Calculations on BaSnCu2P2 in P-3m1 with SevenNet-0 (machine-learned potential) yield an arithmetic mean of the Voigt and Reuss shear moduli of 25.34 GPa, a polycrystalline Young's modulus (Hill) of 68.18 GPa, a C11 of 121.1 GPa, a C12 of 70.10 GPa, a C13 of 50.37 GPa and a C33 of 91.38 GPa.